Calculated properties

an O vacancy in amorphous InGaZnO4 (cooled at 3 K/ps), mean over O sites bonded to 1 Ga + 3 Zn | r²SCAN (remark: a learned potential made the glass; not checked against measurements) | relative site energy versus the average O site (q = +2): -0.07 eV